HSE06 gives MoOs3 [Pmmn] (on the lattice of CrOs3) a density of states within about 0.2 eV of the Fermi energy of 0.578 states/eV per atom.
GGA-PBEsol gives tetragonal SrSi2 a density of states within about 0.2 eV of the Fermi energy of 0.274 states/eV per atom.
r²SCAN gives trigonal AuPtAs2 [P-3m1] a density of states within about 0.2 eV of the Fermi energy of 0.428 states/eV per atom and a mean Fermi speed of 6.166 10⁵ m/s.
BEEF-vdW predicts that orthorhombic V5Ge [Cmmm] (remark: doubtful: the average over energy may be far from the value at the Fermi level itself, and can even change the other way) has a density of states within about 0.2 eV of the Fermi energy of 0.963 states/eV per atom.
GGA-PBEsol predicts that Co2PtCu2 [R-3m] (on the lattice of Co2NiCu2) has a density of states within about 0.2 eV of the Fermi energy of 0.776 states/eV per atom, a spin polarization around the Fermi energy of -59.05 % and a largest atomic spin magnetic moment of 1.576 Bohr magnetons.
AM05 gives tetragonal FeRh4La2Sb3 [P-4m2] (on the lattice of La2Rh4FeAs3) a density of states within about 0.2 eV of the Fermi energy of 0.614 states/eV per atom, a spin polarization around the Fermi energy of -11.04 % and a largest atomic spin magnetic moment of 2.694 Bohr magnetons.
r²SCAN predicts that trigonal Pt7Au2 [P-31m] has a density of states within about 0.2 eV of the Fermi energy of 1.230 states/eV per atom.
r²SCAN gives rhombohedral VNiLa2O6 [R-3] (at 4.5 GPa) (remark: doubtful: the run may have ended in a false, metastable or unconverged electronic or spin state) a density of states within about 0.2 eV of the Fermi energy of 0.466 states/eV per atom and a spin polarization around the Fermi energy of -100 %.
vdW-DF-cx gives TiPtS2Te2 [P2/m] a density of states within about 0.2 eV of the Fermi energy of 0.405 states/eV per atom.
GGA-PBEsol gives hexagonal Au5W [P-62m] (+1.2% biaxial strain in the (0001) plane) a density of states within about 0.2 eV of the Fermi energy of 0.562 states/eV per atom, a strain energy per atom of 4.356 meV/atom and an average in-plane stress (tensile positive) of 3.543 GPa.
GGA-PBEsol predicts that tetragonal Pd5ScSb [P4/mmm] has a density of states within about 0.2 eV of the Fermi energy of 0.212 states/eV per atom.
LDA predicts that tetragonal Pt2NiGe2 [P4/mbm] (at 5 GPa) has a density of states within about 0.2 eV of the Fermi energy of 0.257 states/eV per atom.
HISS predicts that Nb7Ru [Im-3m] has a density of states within about 0.2 eV of the Fermi energy of 0.933 states/eV per atom.
BEEF-vdW gives monoclinic Co2FeGe4 [C2/m] (+0.8% biaxial strain in the (001) plane) a density of states within about 0.2 eV of the Fermi energy of 0.511 states/eV per atom, a spin polarization around the Fermi energy of -22.03 % and a largest atomic spin magnetic moment of 0.409 Bohr magnetons.
PBEsol+SOC predicts that trigonal CuNi2 [P-3m1] has a density of states within about 0.2 eV of the Fermi energy of 1.342 states/eV per atom, a largest atomic spin magnetic moment of 0.442 Bohr magnetons and a highest atom-resolved orbital moment m_L in absolute value of 0.038 Bohr magnetons.
LDA predicts that rhombohedral TaInCr2O6 [R3] has a density of states within about 0.2 eV of the Fermi energy of 0.386 states/eV per atom, a spin polarization around the Fermi energy of 70.12 % and a largest atomic spin magnetic moment of 3.647 Bohr magnetons.
HSE06 predicts that cubic Hf3MgN4 [Pm-3m] has a density of states within about 0.2 eV of the Fermi energy of 0.128 states/eV per atom, a Hill-averaged shear modulus G_H of 186.9 GPa, a Young's modulus (Voigt–Reuss–Hill average) of 453.0 GPa, a c11 of 522.2 GPa, a c12 of 131.9 GPa and a c44 of 181.6 GPa.
GGA-PBEsol predicts that monoclinic CoKSe2 [C2/c] (remark: not the ground state) has a density of states within about 0.2 eV of the Fermi energy of 0.871 states/eV per atom and a largest atomic spin magnetic moment of 0.697 Bohr magnetons.
AM05 predicts that rhombohedral ZnRu4Hf3 [R-3m] (+3% biaxial strain in the (0001) plane) has a density of states within about 0.2 eV of the Fermi energy of 0.494 states/eV per atom.
GGA-PBEsol predicts that tetragonal OsCuBa2O6 [I4/m] (-3% biaxial strain in the (001) plane) has a density of states within about 0.2 eV of the Fermi energy of 0.589 states/eV per atom, a spin polarization around the Fermi energy of 59.64 %, a largest atomic spin magnetic moment of 0.518 Bohr magnetons and an average in-plane stress (tensile positive) of -3.552 GPa.
vdW-DF-C09 gives tetragonal Ga2CuPdCa [I-4m2] a density of states within about 0.2 eV of the Fermi energy of 0.441 states/eV per atom.
LDA predicts that CsCl-type TiNi has a density of states within about 0.2 eV of the Fermi energy of 1.354 states/eV per atom and a mean Fermi speed of 3.537 10⁵ m/s.
HISS predicts that orthorhombic Al2PtCo3Cu2 [Pmmm] has a density of states within about 0.2 eV of the Fermi energy of 0.297 states/eV per atom, a spin polarization around the Fermi energy of -10.98 % and a largest atomic spin magnetic moment of 1.878 Bohr magnetons.
PBEsol+U gives tetragonal Al4Nb2Sc [I4/mmm] (on the lattice of LuNb2Al4) a density of states within about 0.2 eV of the Fermi energy of 0.489 states/eV per atom.
vdW-DF-cx gives orthorhombic MnIr5Hf2 [Amm2] a density of states within about 0.2 eV of the Fermi energy of 0.713 states/eV per atom, a spin polarization around the Fermi energy of -0.27 % and a largest atomic spin magnetic moment of 3.180 Bohr magnetons.
v2-sregTM predicts that monoclinic AlIn2Sb3 [C2/m] has a density of states within about 0.2 eV of the Fermi energy of 0.378 states/eV per atom.
GGA-PBEsol predicts that orthorhombic PtNiSi2 [Pmn2_1] has a density of states within about 0.2 eV of the Fermi energy of 0.252 states/eV per atom.
r²SCAN predicts that Cr3Al2B2 [Cmmm] (remark: not the ground state) has a density of states within about 0.2 eV of the Fermi energy of 0.352 states/eV per atom, a spin polarization around the Fermi energy of -60.07 % and a largest atomic spin magnetic moment of 2.584 Bohr magnetons.
GGA-PBEsol predicts that ThCr2Si2-type Rh2BaAs2 (-1% uniaxial strain along [001]) has a density of states within about 0.2 eV of the Fermi energy of 0.655 states/eV per atom, a strain energy per atom of 0.547 meV/atom and a uniaxial stress (+ tensile, − compressive) of -0.657 GPa.
r²SCAN gives TaNbS4 [R3m] a density of states within about 0.2 eV of the Fermi energy of 0.607 states/eV per atom.
HSE06 gives CaCoNiGe2 [I-4m2] a density of states within about 0.2 eV of the Fermi energy of 0.381 states/eV per atom, a spin polarization around the Fermi energy of 1.81 % and a largest atomic spin magnetic moment of 1.655 Bohr magnetons.
HSE06 gives Sc2RhCu [Fm-3m] a density of states within about 0.2 eV of the Fermi energy of 0.514 states/eV per atom, a mean Fermi speed of 6.400 10⁵ m/s, a Hill-averaged shear modulus G_H of 41.14 GPa, a Young's modulus (Voigt–Reuss–Hill average) of 110.5 GPa, a c11 of 166.7 GPa and a c12 of 92.33 GPa.